{"compound": "bare Ru(0001) versus amorphous Si3N4 with 4.3 NH2 and 4.3 NH per nm²", "system": "initial uptake of bis(ethylcyclopentadienyl)ruthenium after the inhibitor butanal (100 Pa; a full layer wherever it stays), precursor at 10 Pa", "method": "transition-state theory on optB88-vdW//r2SCAN+rVV10 (no better than guessing on published processes)", "remark": "r2SCAN+rVV10 missed its lab check on sticking probabilities; first steps on ideal surfaces, not a film's selectivity; one patch of a glass that a learned potential made; the slab has a lower form; this approach missed its lab check on selectivity; uptake on Ru(0001) is rough; uptake on Si3N4 is rough", "base-10 logarithm of the uptake rate on Ru(0001) relative to Si3N4 at 150 °C": 9.4, "base-10 logarithm of the uptake rate on Ru(0001) relative to Si3N4 at 250 °C": 7.5, "base-10 logarithm of the uptake rate on Ru(0001) relative to Si3N4 at 350 °C": 6.3}